Crystal & Symmetry & System & Method & Remark & Defect concentration n$_{d}$ that lowers κ$_{L}$ by 10% at room temperature [cm⁻³] \\
\hline
monoclinic ZrO2 & P21/c & C on O's site, threefold O site, charge -2, no free-carrier scattering, averaged over directions & HSE06 (partly with r2SCAN force constants) + T-matrix and Boltzmann transport & the same calculation in r2SCAN missed its lab check on dopants that give free carriers; the defect's scattering is probably a little low; the host's anharmonic force constants fit less well than usual & 6.5e+19 \\